According to r²SCAN, a Ga atom (bonded to 4 O at 1.82 to 1.88 Å) in amorphous InGaZnO4 of low density (5.24 g/cm³) (defect-free, quenched sample 8) (remark: such values missed their lab check; a learned potential made the glass; the sign means little, as η is near 1) has a ⁷¹Ga C_Q of -8.3 MHz and an EFG tensor asymmetry of 0.93.